Calculated properties

Formula, Case, Functional, Remark, "O 1s chemical shift in binding energy, referenced to the average of all O sites in the defect-free film [eV]"
amorphous phase of InGaZnO4 (3 K/ps quench), "O atom (of a hydroxyl; neighbours Zn at 1.93 Å (which has 4 O), Zn at 2.04 Å (4 O), In at 2.23 Å (6 O); H at 0.999 Å; 1.0 Å from the defect) at interstitial H (charge -1; as a hydroxyl; nearest metals Ga at 2.3 Å, Zn at 2.5 Å, Zn at 2.6 Å, In at 3.0 Å and Zn at 3.1 Å)", LAK ΔSCF on r2SCAN geometries, "a learned potential made the glass; it may ionize in a larger cell; metals trap two of the electrons, and in HSE06 such forms are almost never as stable as charge +1; without the cell's charged background, about 0.2 eV higher per unit of positive charge", 0.83